We ran r2SCAN+rVV10 on the reaction O-H* + O-Nb(NtBu)(NEt2)2* → (O)2Nb(NtBu)(NEt2)* + HNEt2 (later ligand exchange; following O-H* + Nb(NtBu)(NEt2)3 → O-Nb(NtBu)(NEt2)2* + HNEt2; the grafted Nb is bonded to one O of the surface) on a-SiO2 (4.1 OH/nm²) (1.45 nm² surface cell) (remark: may be largely strain; one patch of a glass that a learned potential made) and found that its highest occupied level of the slab relative to the vacuum level after the reaction and removal of any gaseous product is -5.95 eV, its vacuum-aligned lowest empty level of the slab after reaction and purge of any gaseous product is -1.78 eV and its difference in surface-normal dipole per cell, reacted surface without any gaseous product minus the step's starting surface (positive towards the vacuum) is -0.18 e Å.